Compound & System & Method & Remark & Result \\
\hline
Ta2O5 with an amorphous structure & reaction Ta-O + H2O → Ta-OH + H-O of one molecule with one Ta-O bond, one bond chosen for product stability, 1.92 Å long, coordination 6 O at the attacked Ta and 2 Ta at the leaving O, angle at that O 143° & r2SCAN+rVV10 & barely checked against measurements; a learned potential made the glass; other bonds change too; probably about 0.2 eV too low, to judge by coupled cluster on molecules; the search is unsure in glasses with a metal; includes the molecule's move from another atom, where it may react more easily; the attacked bond doesn't fully break & transition-state energy above the molecule's lowest state beside the bond 1.23 eV \\
amorphous SiO2 (4.1 OH per nm²) that has undergone O-H* + WF6 → O-WF5* + HF & reaction WF5* + H2 → WHF4* + HF, 1.45 nm² of surface per supercell & ωB97M-V//r2SCAN+rVV10 & not checked against measurements; one patch of a glass that a learned potential made; the reference surface relaxed to a lower form; the slab has a lower form & ETS − EIS, with the adsorbed state as initial state (IS) 1.74 eV; transition-state energy referenced to the reactants at infinite separation 1.68 eV; E(adsorbed products) − E(separated reactants) 1.03 eV; ΔE_rxn (separated reactants → separated products) 1.25 eV; net reaction energy with reactants and products at infinite separation and the surface annealed 1.11 eV; energy required to desorb the gaseous product 0.22 eV \\
clean cobalt (0001) surface & reaction HfCp(OMe)3 → C8H13HfO3* + H* (by C-H scission; HfCp(OMe)3 = (cyclopentadienyl)trimethoxohafnium), 0.84 nm² of surface per supercell & rev-vdW-DF2//r2SCAN+rVV10 & r2SCAN+rVV10 missed its lab check on barriers; crowded by its periodic images & ETS − EIS, with the adsorbed state as initial state (IS) 0.61 eV; transition-state energy referenced to the reactants at infinite separation -0.91 eV \\
Si(100)-(2×1) with one OH and one H on each dimer, all OH on the same side of the dimer row & etch step (*Si)2(*SiH)Si(OH) + H2O(g) + H2O(g) → (*Si)2Si(OH)2 + *SiH2 + H2O(g) (H2O breaking the Si-Si dimer bond, with a second H2O as the proton's relay), periodic surface cell, 1.18 nm² in area & HSE06-D3(BJ)//r2SCAN+rVV10 & r2SCAN+rVV10 missed its lab check on barriers; a higher saddle may lie on the way & forward activation barrier starting from the adsorbed reactant 1.72 eV; energy of the TS referenced to the separated reactants 0.38 eV; reverse barrier from the adsorbed products 1.58 eV \\
amorphous Si3N4 with 4.3 NH2 and 4.3 NH per 100 Å² of surface & reaction CHO2* + H2O → HCOOH + OH* at a full inhibitor layer of HCOOH (bound by HCOOH + NH2* → CHO2* + NH3; 4.3 per nm²), 1.16 nm² of surface per supercell & HSE06-D3(BJ)//r2SCAN+rVV10 & r2SCAN+rVV10 missed its lab check on layers' densities and losses; its edge-sharing tetrahedra may be unusually reactive; one patch of a glass that a learned potential made; the slab has a lower form & ETS − EIS, with the adsorbed state as initial state (IS) 0.77 eV; transition-state energy referenced to the reactants at infinite separation 0.29 eV; E(adsorbed products) − E(separated reactants) -0.23 eV; ΔE_rxn (separated reactants → separated products) -0.09 eV; energy required to desorb the gaseous product 0.14 eV \\
Ge(001)-(2×1) with all other surface sites capped by H & reaction SiHCl3(g) → SiHCl2* + Cl* (dissociative adsorption; SiHCl2 goes to the Ge atom and Cl to the Si atom) at the two atoms of one dimer (bare Ge and bare Si), slab model with a 2.56 nm² lateral cell & HSE06-D3(BJ)//r2SCAN+rVV10 with a ωB97M-V cluster correction & r2SCAN+rVV10 missed its lab check on barriers & surface reaction barrier from the adsorbed reactant, E_act 0.39 eV; apparent barrier referenced to separated reactants -0.21 eV; backward reaction barrier 2.06 eV; max(Ej − Ei) over all states i and later states j of the reaction path 0.39 eV \\
hydroxylated monoclinic ZrO2(-111), with 4.5 bridging OH per nm², carrying the product of O-H* + Ru(EtCp)2 → O-Ru(EtCp)* + EtCpH & reaction Ru(EtCp)* + H2 → RuH(EtCp)* + H* (with that H on an atom that held the fragment), 1.33 nm² of surface per supercell & r2SCAN+rVV10 & not checked against measurements; the precursor's own reaction is doubtful & ETS − EIS, with the adsorbed state as initial state (IS) 0.54 eV; transition-state energy referenced to the reactants at infinite separation 0.35 eV; E(adsorbed products) − E(separated reactants) 0.09 eV \\
clean tungsten (110) surface & reaction Mo(C6H6)2 → C12H11Mo* + H* (by C-H scission) at a full inhibitor layer of acetylacetone (enol) (bound by Hacac → C5H7O2* + ½ H2; 2.7 per nm²), less one molecule per cell,, 1.48 nm² of surface per supercell & optB88-vdW//r2SCAN+rVV10 & not checked against measurements; a spectator ligand has slipped on or left its metal; other bonds change too & ETS − EIS, with the adsorbed state as initial state (IS) 0.14 eV \\
TiN(100) (clean surface) & reaction [C5H7O2]* + Mo(PhEt)2 → [C5H7O2]Mo(PhEt)* + PhEt (Mo(PhEt)2 = bis(ethylbenzene)molybdenum) at a full inhibitor layer of acetylacetone (enol) (bound by Hacac → C5H7O2* + ½ H2; 3.4 per nm²), less one molecule per cell,, 1.78 nm² of surface per supercell & r2SCAN+rVV10 & not checked against measurements; from a constrained structure, not a true saddle; its electronic state is in doubt & ETS − EIS, with the adsorbed state as initial state (IS) 3.10 eV \\
amorphous Al2O3 with 7.2 F per nm² & ligand transfer F* + AlCl(CH3)2 → CH3* + AlFCl(CH3), which hands CH3 to a top Al atom (originally bonded to 2 O and 2 F), 1.11 nm² cell & RPBE//r2SCAN+rVV10 & r2SCAN+rVV10 missed its lab check on barriers; a higher saddle may lie on the way; one patch of a glass that a learned potential made; the surface is metastable, as it has a lower form & forward activation barrier starting from the adsorbed reactant 0.93 eV; energy of the TS referenced to the separated reactants 0.03 eV; reverse barrier from the adsorbed products 0.46 eV; highest overall barrier between any state and a later state, with the desorption step counted 0.93 eV \\
H-covered Ge(001)-2×1 & reaction H* + H* → H2(g) (recombinative desorption) at neighbouring atoms of two dimers in one row (Ge-H and Ge-H), 2.56 nm² cell & HSE06-D3(BJ)//r2SCAN+rVV10 with a ωB97M-V cluster correction & r2SCAN+rVV10 missed its lab check on barriers & activation energy barrier (Ea) 2.23 eV \\
hydrogenated amorphous silicon carbon nitride (SiCN:H) with 21 at.% H (model composition Si46N32C26H28) & reaction Si-C + NH3 → Si-NH2 + H-C of one molecule with one Si-C bond, single typical site: bond length 1.9 Å, Si under attack with 2 N and 2 C neighbors, departing C with 2 H and 2 Si neighbors and angles to the bond of 107°, 110° and 112° & r2SCAN+rVV10 & barely checked against measurements; the glass is a bond-switching model; other bonds change too; this glass's gap and easiest reactions may be those of defects; probably about 0.2 eV too low, to judge by coupled cluster on molecules; the highest of 2 saddles; includes the molecule's move from another atom, where it may react more easily; a higher saddle may lie on the way & transition-state energy above the molecule's lowest state beside the bond 0.76 eV \\
bare Mo(110) & reaction Mo(PhEt)2 → C16H19Mo* + H* (by C-H scission; Mo(PhEt)2 = bis(ethylbenzene)molybdenum), 1.12 nm² cell & r2SCAN+rVV10 & this method missed its lab check on barriers; a lower path may exist; crowded by its periodic images; the adsorbed molecule has a nearly broken bond & ETS − EIS, with the adsorbed state as initial state (IS) 0.48 eV \\
Hf2Si2O5N2 with an amorphous structure & reaction Si-O + H2O → Si-OH + H-O of one molecule with one Si-O bond, at the bond with the lowest-energy activated complex found & PBE0-D3(BJ) on r2SCAN+rVV10 geometries & barely checked against measurements; a learned potential made the glass; probably about 0.2 eV too low, to judge by coupled cluster on molecules; the search is unsure in glasses with a metal; the attacked bond doesn't fully break; includes the molecule's move from another atom, where it may react more easily & transition-state energy above the molecule's lowest state beside the bond 0.77 eV \\
bare Ru(0001) & reaction MoO2Cl2 → MoO2Cl* + Cl* at a full inhibitor layer of butylphosphonic acid (bound by BuPO3H2 → PC4H10O3* + ½ H2; 5.7 per nm²), 1.57 nm² cell & optB88-vdW//r2SCAN+rVV10 & not checked against measurements; an inhibitor lifts off the surface, over an unknown barrier; includes a rearrangement of the surface; the adsorbed precursor is ionized, so this holds only at about one per cell; the inhibitors move aside, over an unknown barrier; the reference layer relaxed to a lower form; the top may be a constrained point on the way into the layer & ETS − EIS, with the adsorbed state as initial state (IS) 0.66 eV \\
HfO2 (amorphous, 6.7 surface F per nm²) & reaction F* + aniline → NHPh* + HF, 1.19 nm² of surface per supercell & optB88-vdW//r2SCAN+rVV10 & r2SCAN+rVV10 missed its lab check on barriers; includes a rearrangement of the surface; one patch of a glass that a learned potential made; the slab has a lower form & ETS − EIS, with the adsorbed state as initial state (IS) 2.20 eV \\